DFT results

TM predicts that tetragonal Au6 Pd1 (P4/mmm, #123) has an electronic density of states near the Fermi level (within about 0.4 eV) of 0.302 states/eV per atom. r²SCAN+rVV10+SOC predicts that hexagonal As3 Ge3 La10 (P-62m, #189) has an electronic density of states near the Fermi level (within about 0.4 eV) of 0.915 states/eV per atom. HSE12s gives the neutral carbon interstitial (C_i) in monoclinic Cu1 In4 (C2/m, #12) (30-atom cell) an electronic density of states near the Fermi level (within about 0.4 eV) of 0.331 states/eV per atom. DFT-PBEsol gives a neutral tungsten-on-tantalum antisite defect (W_Ta) (site 1 of 3) in monoclinic C7 Ta6 W1 (C2/m, #12) (56-atom cell) an electronic density of states near the Fermi level (within about 0.4 eV) of 0.348 states/eV per atom. r²SCAN+rVV10 predicts that scandium replacing hafnium (Sc_Hf) in monoclinic Cu4 Hf2 Ni3 (C2/m, #12) (1 in 8) has an electronic density of states near the Fermi level (within about 0.4 eV) of 0.510 states/eV per atom. DFT-PBEsol predicts that Sc4As2SeS (P2/m) has an electronic density of states near the Fermi level (within about 0.4 eV) of 0.375 states/eV per atom. DFT-HSE06 predicts that monoclinic Al8 Cu2 Eu4 Ni1 Pt1 (Cm, #8) has an electronic density of states near the Fermi level (within about 0.4 eV) of 0.391 states/eV per atom, a spin polarisation of the electronic states near the Fermi level of 6.33 % and a largest atomic spin magnetic moment of 6.959 Bohr magnetons. DFT (LDA) gives a neutral vacant indium site (Va_In) in cubic Cu7 In1 (Fm-3m, #225) (32-atom cell) an electronic density of states near the Fermi level (within about 0.4 eV) of 0.295 states/eV per atom.